Pt3Pd (P63/mmc); EAM (force field); lowest optical phonon at the zone centre (negative if imaginary) 69.13 cm⁻¹
TaMoO4 (110) (I41md), film 9.7 angstroms in thickness; r²SCAN+D3(BJ)-ATM; work function 5.17 eV